First-principles data

HSE06 on r²SCAN geometries gives a Zn atom (bonded to 4 O; 3.67 Å from the defect) at an O vacancy holding two H (charge 0; as two H on metals; the missing O was bonded to 4 Zn; nearest metals Zn at 2.0 Å, Zn at 2.1 Å, Zn at 2.4 Å, Zn at 2.8 Å and Zn at 2.9 Å) in amorphous gallium zinc oxide with an atomic Ga:Zn ratio of 1:5 (remark: such values missed their lab check; a learned potential made the glass; includes a lasting rearrangement of the glass) a zinc-67 quadrupolar coupling C_Q of 20.5 MHz.
HSE06 on r²SCAN geometries predicts that a Zn atom (bonded to 4 O; to 5 O without the defect; 3.59 Å from the defect) at an O vacancy (charge +2; the missing O was bonded to 2 In and 2 Zn; nearest metals In at 2.4 Å, In at 2.4 Å, Zn at 2.5 Å, Zn at 2.5 Å and Zn at 2.8 Å) in amorphous indium zinc oxide with an atomic In:Zn ratio of 1:2 (remark: such values missed their lab check; a learned potential made the glass; includes a lasting rearrangement of the glass) has a zinc-67 quadrupolar coupling C_Q of 16.0 MHz.
LAK on r²SCAN geometries predicts that a Zn atom (bonded to 5 O; 3.28 Å from the defect) at an O vacancy holding two H (charge 0; as two H on metals; the missing O was bonded to 1 Ga and 3 Zn; nearest metals Ga at 1.6 Å, Zn at 2.1 Å, Zn at 2.2 Å, Zn at 2.7 Å and Zn at 3.4 Å) in amorphous indium gallium zinc oxide with an atomic ratio of In:Ga:Zn = 1:3:6 (remark: such values missed their lab check; a learned potential made the glass) has a zinc-67 quadrupolar coupling C_Q of 34.5 MHz.
LAK on r²SCAN geometries predicts that a Zn atom (bonded to 4 O; 3.88 Å from the defect) at an O vacancy (charge +2; the missing O was bonded to 1 In, 1 Ga and 2 Zn; nearest metals Zn at 2.1 Å, Zn at 2.3 Å, In at 2.4 Å, Ga at 2.4 Å and Zn at 3.3 Å) in amorphous In-Ga-Zn oxide (In:Ga:Zn = 2:1:3) (remark: such values missed their lab check; a learned potential made the glass) has a zinc-67 quadrupolar coupling C_Q of -31.3 MHz.
HSE06 on r²SCAN geometries gives a Zn atom (bonded to 4 O and 1 H; to 4 O without the defect; 1.87 Å from the defect) at interstitial H (charge -1; as H on metal; nearest metals Zn at 1.6 Å, Zn at 1.9 Å, Zn at 2.1 Å, Zn at 3.0 Å and Zn at 3.1 Å) in amorphous indium zinc oxide with an atomic In:Zn ratio of 1:5 (remark: such values missed their lab check; a learned potential made the glass; usually not the lowest form at this charge; the sign means little, as η is near 1) a zinc-67 quadrupolar coupling C_Q of -15.8 MHz.
LAK on r²SCAN geometries predicts that a Zn atom (bonded to 4 O at 1.90 to 2.15 Å) in amorphous In-Ga-Zn oxide (In:Ga:Zn = 2:3:1) (defect-free, quenched sample 8) (remark: such values missed their lab check; a learned potential made the glass) has a zinc-67 quadrupolar coupling C_Q of 32.1 MHz.
DFT (r2SCAN) gives a Zn atom (bonded to 4 O; 2.62 Å from the defect) at an O vacancy with one H 3.3 Å away (charge -1; as H on metal; the missing O was bonded to 2 In and 2 Zn; the metals nearest to the vacant site are In at 1.6 Å, Zn at 1.8 Å, Zn at 2.0 Å, Zn at 2.3 Å and Zn at 3.6 Å) in amorphous indium gallium zinc oxide with an atomic ratio of In:Ga:Zn = 5:1:6 (remark: such values missed their lab check; a learned potential made the glass; it may ionize in a larger cell; metals trap two of the electrons, and in HSE06 such forms are almost never as stable as charge +1) a zinc-67 quadrupolar coupling C_Q of 23.0 MHz and an EFG asymmetry parameter η of 0.84.
LAK on r²SCAN geometries predicts that a Zn atom (bonded to 3 O at 1.86 to 1.93 Å) in amorphous gallium zinc oxide with an atomic Ga:Zn ratio of 1:1 (defect-free, melt-quenched sample 5) (remark: such values missed their lab check; a learned potential made the glass) has a zinc-67 quadrupolar coupling C_Q of 53.2 MHz.
LAK on r²SCAN geometries gives a Zn atom (bonded to 4 O; to 5 O without the defect; 3.64 Å from the defect) at an O vacancy with one H 3.7 Å away (charge -1; as H on metal; the missing O was bonded to 2 Ga and 1 Zn; the metals nearest to the vacant site are Zn at 1.4 Å, In at 1.9 Å, Zn at 2.3 Å, Ga at 3.0 Å and Zn at 3.3 Å) in amorphous indium gallium zinc oxide with an atomic ratio of In:Ga:Zn = 1:1:2 (remark: such values missed their lab check; a learned potential made the glass; metals trap two of the electrons, and in HSE06 such forms are almost never as stable as charge +1) a zinc-67 quadrupolar coupling C_Q of -19.4 MHz.
r²SCAN with semicore states gives a Zn atom (bonded to 5 O at 1.90 to 2.45 Å) in amorphous gallium zinc oxide with an atomic Ga:Zn ratio of 1:2 (defect-free, melt-quenched sample 4) (remark: such values missed their lab check; a learned potential made the glass) a zinc-67 quadrupolar coupling C_Q of 36.3 MHz.
LAK on r²SCAN geometries predicts that a Zn atom (neighbours O at 1.87 and 1.98 Å; H at 1.59 Å; nearest metal Zn at 2.64 Å; 1.59 Å from the defect) at an O vacancy holding one H (charge -1; as H on metal; the missing O was bonded to 1 Ga and 2 Zn; nearest metals Zn at 1.2 Å, Zn at 1.8 Å, Ga at 1.9 Å, Zn at 3.3 Å and Ga at 3.8 Å) in low-density a-InGaZnO4 model with ρ = 5.53 g·cm⁻³ (remark: such values missed their lab check; a learned potential made the glass; it may ionize in a larger cell; metals trap two of the electrons, and in HSE06 such forms are almost never as stable as charge +1) has a zinc-67 quadrupolar coupling C_Q of 46.8 MHz and an EFG asymmetry parameter η of 0.69.
HSE06 on r²SCAN geometries gives a Zn atom (bonded to 4 O; 3.92 Å from the defect) at an O vacancy (charge +2; the missing O was bonded to 4 In and 1 Zn; nearest metals In at 2.3 Å, In at 2.3 Å, Zn at 2.4 Å, In at 2.4 Å and In at 2.5 Å) in amorphous indium zinc oxide with an atomic In:Zn ratio of 2:1 (remark: such values missed their lab check; a learned potential made the glass; the sign means little, as η is near 1) a zinc-67 quadrupolar coupling C_Q of -19.1 MHz.
LAK on r²SCAN geometries gives a Zn atom (bonded to 5 O; 3.65 Å from the defect) at an O vacancy (charge +2; the missing O was bonded to 1 In and 2 Ga; nearest metals Ga at 2.4 Å, In at 2.5 Å, Ga at 2.5 Å, Zn at 2.9 Å and Zn at 3.3 Å) in amorphous indium gallium zinc oxide with an atomic ratio of In:Ga:Zn = 1:3:2 (remark: such values missed their lab check; a learned potential made the glass) a zinc-67 quadrupolar coupling C_Q of 14.6 MHz.
LAK on r²SCAN geometries gives a Zn atom (bonded to 4 O; 3.31 Å from the defect) at an O vacancy holding one H (charge -1; as H on metal; the missing O was bonded to 1 In and 2 Zn; nearest metals Zn at 1.6 Å, Zn at 1.8 Å, In at 1.8 Å, Zn at 2.8 Å and In at 2.9 Å) in amorphous indium gallium zinc oxide with an atomic ratio of In:Ga:Zn = 1:1:4 (remark: such values missed their lab check; a learned potential made the glass; metals trap two of the electrons, and in HSE06 such forms are almost never as stable as charge +1) a zinc-67 quadrupolar coupling C_Q of -23.8 MHz.
DFT (r2SCAN) predicts that a Zn atom (bonded to 4 O; 2.96 Å from the defect) at interstitial H (charge -1; as a hydroxyl; nearest metals Zn at 2.6 Å, Zn at 2.6 Å, In at 2.7 Å, In at 2.7 Å and Zn at 3.0 Å) in amorphous indium zinc oxide with an atomic In:Zn ratio of 1:1 (remark: such values missed their lab check; a learned potential made the glass; it may ionize in a larger cell; metals trap two of the electrons, and in HSE06 such forms are almost never as stable as charge +1; includes a lasting rearrangement of the glass) has a zinc-67 quadrupolar coupling C_Q of 8.5 MHz and an EFG asymmetry parameter η of 0.81.
r²SCAN with semicore states predicts that a Zn atom (bonded to 4 O at 1.90 to 2.03 Å) (the 4th highest in coupling of 4 such) in amorphous indium zinc oxide with an atomic In:Zn ratio of 1:3 (defect-free, melt-quenched sample 5) (remark: such values missed their lab check; a learned potential made the glass) has a zinc-67 quadrupolar coupling C_Q of -23.5 MHz.
LAK on r²SCAN geometries gives a Zn atom (bonded to 3 O at 1.86 to 1.90 Å) in amorphous gallium zinc oxide with an atomic Ga:Zn ratio of 2:1 (defect-free, melt-quenched sample 8) (remark: such values missed their lab check; a learned potential made the glass) a zinc-67 quadrupolar coupling C_Q of 59.0 MHz.
LAK on r²SCAN geometries gives a Zn atom (bonded to 4 O at 1.94 to 2.08 Å) in amorphous In-Ga-Zn oxide (In:Ga:Zn = 3:2:1) (defect-free, quenched sample 5) (remark: such values missed their lab check; a learned potential made the glass) a zinc-67 quadrupolar coupling C_Q of 22.0 MHz.
DFT (r2SCAN) predicts that a Zn atom (bonded to 3 O and 1 H; to 4 O without the defect; 1.91 Å from the defect) at an O vacancy holding one H (charge -1; as H on metal; the missing O was bonded to 1 In, 1 Ga and 1 Zn; nearest metals In at 1.6 Å, Zn at 1.9 Å, Ga at 2.1 Å, Ga at 3.1 Å and Ga at 3.3 Å) in amorphous indium gallium zinc oxide with an atomic ratio of In:Ga:Zn = 1:2:1 (remark: such values missed their lab check; a learned potential made the glass; it may ionize in a larger cell; metals trap two of the electrons, and in HSE06 such forms are almost never as stable as charge +1; includes a lasting rearrangement of the glass) has a zinc-67 quadrupolar coupling C_Q of 14.8 MHz and an EFG asymmetry parameter η of 0.30.
DFT (r2SCAN) predicts that a Zn atom (neighbours O at 1.98, 1.98 and 2.05 Å; H at 1.63 Å; nearest metal In at 3.16 Å; 1.63 Å from the defect) at an O vacancy holding two H (charge +2; as one H on metal and a hydroxyl; the missing O was bonded to 2 In and 1 Zn; nearest metals Zn at 1.9 Å, In at 2.3 Å, In at 2.5 Å, Zn at 2.7 Å and In at 3.4 Å) in amorphous indium zinc oxide with an atomic In:Zn ratio of 5:1 (remark: such values missed their lab check; a learned potential made the glass; the sign means little, as η is near 1) has a zinc-67 quadrupolar coupling C_Q of 11.1 MHz and an EFG asymmetry parameter η of 0.97.